First-principles data

With r2SCAN+U+rVV10, we obtain for Cs₂CrBr₄ (space group No. 64) (remark: the magnetic order is undecided) a maximum local moment m_max of 3.60 μB, a volume magnetization μ_0M of 0.18 T and an energy advantage of parallel spin alignment over the best alternative arrangement of 0.0 meV per magnetic atom. With r2SCAN+U, we obtain for CrAsO4 (space group P21/c) a maximum local moment m_max of 2.39 μB, a volume magnetization μ_0M of 0.00 T and an energy advantage of parallel spin alignment over the best alternative arrangement of -14 meV per magnetic atom. With PBE, we obtain for Gd₄Mg₃Ag₉ (space group No. 221) a maximum local moment m_max of 7.05 μB, a volume magnetization μ_0M of 0.51 T, a modulus of the electron spin polarization P(E_F) of 2 % and an energy advantage of parallel spin alignment over the best alternative arrangement of -6 meV per magnetic atom. With PBE, we obtain for LiMnVF6 (space group P42nm) a maximum local moment m_max of 4.15 μB, a volume magnetization μ_0M of 0.32 T and an energy advantage of parallel spin alignment over the best alternative arrangement of -23 meV per magnetic atom. With PBE, we obtain for Pu₃Rh₉Pb₂B₄ (space group No. 191) a maximum local moment m_max of 5.36 μB, a volume magnetization μ_0M of 0.65 T, a modulus of the electron spin polarization P(E_F) of 81 % and an energy advantage of parallel spin alignment over the best alternative arrangement of 35 meV per magnetic atom. With r2SCAN+rVV10, we obtain for Zn₂CoSe₃·8H₂O (space group No. 31) (remark: the magnetic order is undecided) a maximum local moment m_max of 2.36 μB, a volume magnetization μ_0M of 0.00 T and an energy advantage of parallel spin alignment over the best alternative arrangement of -80 meV per magnetic atom. With r2SCAN+U, we obtain for Na₅Mn₃F₁₂ (space group No. 2) a maximum local moment m_max of 4.22 μB, a volume magnetization μ_0M of 0.19 T and an energy advantage of parallel spin alignment over the best alternative arrangement of -20 meV per magnetic atom. Calculations on 6H-SrMnO₃ (space group No. 194) with r2SCAN+U yield a maximum local moment m_max of 2.51 μB, a volume magnetization μ_0M of 0.00 T and an energy advantage of parallel spin alignment over the best alternative arrangement of -66 meV per magnetic atom. As measured, SrMnO3 (cubic perovskite, Pm-3m) has an ordered moment of 2.6 μB (for Mn).